* 3R-MoS2 (space group R3m), Bi on Mo's site: r2SCAN+rVV10 no. of unpaired electrons for defect charge 0 1, no. of unpaired electrons for defect charge -1 0.0, no. of unpaired electrons for defect charge -2 1, Bi site-projected magnetic moment inside the PAW augmentation sphere, defect charge 0 0.00 μ_B, Bi site-projected magnetic moment inside the PAW augmentation sphere, defect charge -2 0.01 μ_B
* Cu2O (space group Pn-3m, no. 224), Re atom occupying a Cu lattice site: r²SCAN (remark: the spin is unsure) no. of unpaired electrons for defect charge +1 5, no. of unpaired electrons for defect charge 0 4, no. of unpaired electrons for defect charge -1 3, Re site-projected magnetic moment inside the PAW augmentation sphere, defect charge +1 3.24 μ_B, Re site-projected magnetic moment inside the PAW augmentation sphere, defect charge 0 2.62 μ_B, Re site-projected magnetic moment inside the PAW augmentation sphere, defect charge -1 2.32 μ_B
* ordered In0.5Al0.5P (space group P-4m2, no. 115), Mo atom occupying an Al lattice site: r²SCAN (remark: the spin is unsure) no. of unpaired electrons for defect charge +1 2, no. of unpaired electrons for defect charge -1 0.0, Mo site-projected magnetic moment inside the PAW augmentation sphere, defect charge +1 1.56 μ_B
* HfZrO4 (space group Cmmm), Re on Hf's site: r²SCAN (remark: the spin is unsure) no. of unpaired electrons for defect charge +3 0.0, no. of unpaired electrons for defect charge +2 1, no. of unpaired electrons for defect charge +1 2, no. of unpaired electrons for defect charge 0 3, no. of unpaired electrons for defect charge -1 2, no. of unpaired electrons for defect charge -2 1
* orthorhombic Ta2Bi2SrO9 (space group Cmc21, no. 36), W atom occupying a Sr lattice site: r²SCAN (remark: the spin is unsure) no. of unpaired electrons for defect charge +4 0.0, no. of unpaired electrons for defect charge +3 1, no. of unpaired electrons for defect charge +2 2, no. of unpaired electrons for defect charge +1 1, no. of unpaired electrons for defect charge 0 0.0, W site-projected magnetic moment inside the PAW augmentation sphere, defect charge +3 0.87 μ_B
* ZnTe, Rh atom occupying a Zn lattice site: r2SCAN+rVV10 (remark: the spin is unsure) no. of unpaired electrons for defect charge 0 3, no. of unpaired electrons for defect charge -1 2, no. of unpaired electrons for defect charge -2 1, Rh site-projected magnetic moment inside the PAW augmentation sphere, defect charge 0 1.63 μ_B, Rh site-projected magnetic moment inside the PAW augmentation sphere, defect charge -1 1.26 μ_B, Rh site-projected magnetic moment inside the PAW augmentation sphere, defect charge -2 0.69 μ_B
* cristobalite-like GeSe2 (space group I-42d, no. 122), B in an interstitial position: r2SCAN+rVV10 (remark: the spin is unsure; a lower state may be missing) no. of unpaired electrons for defect charge -3 0.0
* MgZn3Se4 (space group P-43m), interstitial Mo, an ordered alloy: r²SCAN (remark: the spin is unsure; a lower state may be missing) no. of unpaired electrons for defect charge +3 3, no. of unpaired electrons for defect charge +2 2, no. of unpaired electrons for defect charge +1 1, Mo site-projected magnetic moment inside the PAW augmentation sphere, defect charge +3 2.45 μ_B, Mo site-projected magnetic moment inside the PAW augmentation sphere, defect charge +2 1.61 μ_B, Mo site-projected magnetic moment inside the PAW augmentation sphere, defect charge +1 0.81 μ_B
* ordered Mg0.5Zn0.5O (space group Pmc21, no. 26), C atom occupying an O lattice site, ordered alloy, 2a site coordinated by 2 Mg and 2 Zn at an average distance of 1.98 Å: r²SCAN (remark: the spin is unsure) no. of unpaired electrons for defect charge +6 0.0, no. of unpaired electrons for defect charge +4 0.0, no. of unpaired electrons for defect charge +3 1, no. of unpaired electrons for defect charge +2 0.0, no. of unpaired electrons for defect charge 0 2, no. of unpaired electrons for defect charge -1 1
* trigonal Te (space group P3121, no. 152), Mn in an interstitial position: r2SCAN+rVV10 (remark: a lower state may be missing) no. of unpaired electrons for defect charge +2 5, no. of unpaired electrons for defect charge +1 4, Mn site-projected magnetic moment inside the PAW augmentation sphere, defect charge +2 4.20 μ_B, Mn site-projected magnetic moment inside the PAW augmentation sphere, defect charge +1 3.95 μ_B
* rutile MgF2 (space group P42/mnm), interstitial Au: r²SCAN (remark: the spin is unsure; a lower state may be missing; the guest may have taken a host atom's site) no. of unpaired electrons for defect charge +3 0.0, no. of unpaired electrons for defect charge +2 1, Au site-projected magnetic moment inside the PAW augmentation sphere, defect charge +2 0.65 μ_B
* ordered In0.25Al0.75As (space group P-43m, no. 215), Re atom occupying an Al lattice site, alloy with ordered site occupancies: r²SCAN (remark: the spin is unsure) no. of unpaired electrons for defect charge +2 2, no. of unpaired electrons for defect charge +1 1, no. of unpaired electrons for defect charge 0 0.0, no. of unpaired electrons for defect charge -1 1, Re site-projected magnetic moment inside the PAW augmentation sphere, defect charge +2 1.46 μ_B, Re site-projected magnetic moment inside the PAW augmentation sphere, defect charge +1 0.73 μ_B
* ordered Ga0.75Al0.25P (space group P-43m, no. 215), Ta in an interstitial position, alloy with ordered site occupancies: r²SCAN (remark: the spin is unsure; a lower state may be missing) no. of unpaired electrons for defect charge +4 1, no. of unpaired electrons for defect charge +2 3, no. of unpaired electrons for defect charge +1 2, no. of unpaired electrons for defect charge 0 1, no. of unpaired electrons for defect charge -1 0.0, Ta site-projected magnetic moment inside the PAW augmentation sphere, defect charge +4 0.35 μ_B
* α-quartz GeO2, Pt in an interstitial position: r²SCAN (remark: a lower state may be missing; the spin is unsure) no. of unpaired electrons for defect charge +3 1, no. of unpaired electrons for defect charge +2 0.0, no. of unpaired electrons for defect charge +1 1, no. of unpaired electrons for defect charge 0 0.0, Pt site-projected magnetic moment inside the PAW augmentation sphere, defect charge +3 0.69 μ_B, Pt site-projected magnetic moment inside the PAW augmentation sphere, defect charge +1 0.71 μ_B
* CuAu-ordered Ga0.5Al0.5As, Re atom occupying an Al lattice site, alloy with ordered site occupancies: r²SCAN (remark: the spin is unsure) no. of unpaired electrons for defect charge +2 2, no. of unpaired electrons for defect charge +1 1, no. of unpaired electrons for defect charge 0 0.0, no. of unpaired electrons for defect charge -1 1, Re site-projected magnetic moment inside the PAW augmentation sphere, defect charge +2 1.44 μ_B, Re site-projected magnetic moment inside the PAW augmentation sphere, defect charge +1 0.78 μ_B
* MgAl2O4 spinel (space group Fd-3m), Pt on Mg's site: r²SCAN (remark: the spin is unsure) no. of unpaired electrons for defect charge +3 1, no. of unpaired electrons for defect charge +2 2, no. of unpaired electrons for defect charge +1 3, no. of unpaired electrons for defect charge 0 2, no. of unpaired electrons for defect charge -1 1, no. of unpaired electrons for defect charge -2 0.0
* rhombohedral AlLaO3 (space group R-3c, no. 167), N atom occupying an O lattice site: r²SCAN (remark: the spin is unsure) no. of unpaired electrons for defect charge +3 0.0, no. of unpaired electrons for defect charge +1 2, no. of unpaired electrons for defect charge 0 1, no. of unpaired electrons for defect charge -1 0.0, N site-projected magnetic moment inside the PAW augmentation sphere, defect charge +1 0.96 μ_B, N site-projected magnetic moment inside the PAW augmentation sphere, defect charge 0 0.50 μ_B
* ScAl7N8 (space group Cm), Ir on Sc's site, an ordered alloy: r²SCAN (remark: the spin is unsure) no. of unpaired electrons for defect charge +3 1, no. of unpaired electrons for defect charge +2 0.0, no. of unpaired electrons for defect charge +1 1, no. of unpaired electrons for defect charge 0 2, no. of unpaired electrons for defect charge -1 3, no. of unpaired electrons for defect charge -2 2
* ordered PbZr0.5Ti0.5O3 (space group R3m, no. 160), Bi atom occupying a Ti lattice site: r²SCAN no. of unpaired electrons for defect charge 0 1, no. of unpaired electrons for defect charge -1 0.0
* Si2CN4 (space group Aea2, no. 41), Ir atom occupying a Si lattice site: r²SCAN (remark: the spin is unsure) no. of unpaired electrons for defect charge -4 1, Ir site-projected magnetic moment inside the PAW augmentation sphere, defect charge +2 0.27 μ_B, Ir site-projected magnetic moment inside the PAW augmentation sphere, defect charge 0 0.55 μ_B, Ir site-projected magnetic moment inside the PAW augmentation sphere, defect charge -2 0.62 μ_B, Ir site-projected magnetic moment inside the PAW augmentation sphere, defect charge -4 0.74 μ_B
* luzonite-type Ga0.75Al0.25As, B atom occupying an As lattice site, alloy with ordered site occupancies: r²SCAN no. of unpaired electrons for defect charge -1 1, no. of unpaired electrons for defect charge -2 0.0, B site-projected magnetic moment inside the PAW augmentation sphere, defect charge -1 0.18 μ_B
* CdTe, Zr atom occupying a Cd lattice site: r2SCAN+rVV10 (remark: the spin is unsure) no. of unpaired electrons for defect charge +2 0.0, no. of unpaired electrons for defect charge +1 1, no. of unpaired electrons for defect charge 0 2, Zr site-projected magnetic moment inside the PAW augmentation sphere, defect charge +1 0.65 μ_B, Zr site-projected magnetic moment inside the PAW augmentation sphere, defect charge 0 1.14 μ_B
* zinc-blende AlP, Pt in an interstitial position: r²SCAN (remark: the spin is unsure; a lower state may be missing) no. of unpaired electrons for defect charge +2 0.0, no. of unpaired electrons for defect charge +1 1, no. of unpaired electrons for defect charge 0 0.0, Pt site-projected magnetic moment inside the PAW augmentation sphere, defect charge +1 0.21 μ_B
* zinc-blende CdS (space group F-43m), interstitial Fe: r²SCAN (remark: a lower state may be missing) no. of unpaired electrons for defect charge +3 5, no. of unpaired electrons for defect charge +2 4, no. of unpaired electrons for defect charge +1 3, Fe site-projected magnetic moment inside the PAW augmentation sphere, defect charge +3 3.69 μ_B, Fe site-projected magnetic moment inside the PAW augmentation sphere, defect charge +2 3.38 μ_B, Fe site-projected magnetic moment inside the PAW augmentation sphere, defect charge +1 2.88 μ_B
* Ge4Se3S (space group P-1), Sn on Se's site, an ordered alloy, on the 2i site with 3 Ge neighbours at a mean 2.57 Å: r2SCAN+rVV10 (remark: a lower state may be missing) no. of unpaired electrons for defect charge -1 1, no. of unpaired electrons for defect charge -2 0.0, Sn site-projected magnetic moment inside the PAW augmentation sphere, defect charge -1 0.17 μ_B
* ordered Mg0.75Cd0.25Te (space group P-43m, no. 215), P atom occupying a Mg lattice site, alloy with ordered site occupancies: r2SCAN+rVV10 no. of unpaired electrons for defect charge +2 1, no. of unpaired electrons for defect charge +1 0.0, no. of unpaired electrons for defect charge 0 1, no. of unpaired electrons for defect charge -1 0.0, no. of unpaired electrons for defect charge -2 1, P site-projected magnetic moment inside the PAW augmentation sphere, defect charge +2 0.09 μ_B
* ordered Mg0.5Zn0.5Se (space group P-4m2, no. 115), Ta in an interstitial position, alloy with ordered site occupancies: r2SCAN+rVV10 (remark: the spin is unsure; a lower state may be missing) no. of unpaired electrons for defect charge +4 1, no. of unpaired electrons for defect charge +3 2, no. of unpaired electrons for defect charge +2 3, no. of unpaired electrons for defect charge +1 2, no. of unpaired electrons for defect charge 0 1, Ta site-projected magnetic moment inside the PAW augmentation sphere, defect charge +4 0.62 μ_B
* ordered GeSe0.25S0.75 (space group P-1, no. 2), In atom occupying a Ge lattice site, ordered compound, not a random alloy, Wyckoff site 2i, 3 × S at d_avg = 2.44 Å: r2SCAN+rVV10 no. of unpaired electrons for defect charge 0 1, no. of unpaired electrons for defect charge -1 0.0, In site-projected magnetic moment inside the PAW augmentation sphere, defect charge 0 0.21 μ_B
* ordered Ga0.125Al0.875N (space group Cm, no. 8), Pb atom occupying a Ga lattice site, alloy with ordered site occupancies: r²SCAN no. of unpaired electrons for defect charge +1 0.0, no. of unpaired electrons for defect charge 0 1, no. of unpaired electrons for defect charge -1 0.0, Pb site-projected magnetic moment inside the PAW augmentation sphere, defect charge 0 0.15 μ_B
* ordered Ga0.25Al0.75P (space group P-43m, no. 215), Bi atom occupying an Al lattice site, alloy with ordered site occupancies: r²SCAN no. of unpaired electrons for defect charge +2 0.0, no. of unpaired electrons for defect charge +1 1, no. of unpaired electrons for defect charge 0 0.0, Bi site-projected magnetic moment inside the PAW augmentation sphere, defect charge +1 0.00 μ_B
* SnZn2O4 (space group P4122, no. 91), K atom occupying a Sn lattice site: r²SCAN (remark: the spin is unsure) no. of unpaired electrons for defect charge 0 1, no. of unpaired electrons for defect charge -1 0.0, no. of unpaired electrons for defect charge -2 1, no. of unpaired electrons for defect charge -3 0.0
* WO3 (space group P21/c), interstitial Fe: r²SCAN (remark: a lower state may be missing) no. of unpaired electrons for defect charge +5 3, no. of unpaired electrons for defect charge +4 4, no. of unpaired electrons for defect charge +3 5, no. of unpaired electrons for defect charge +2 4, Fe site-projected magnetic moment inside the PAW augmentation sphere, defect charge +5 2.47 μ_B, Fe site-projected magnetic moment inside the PAW augmentation sphere, defect charge +4 3.22 μ_B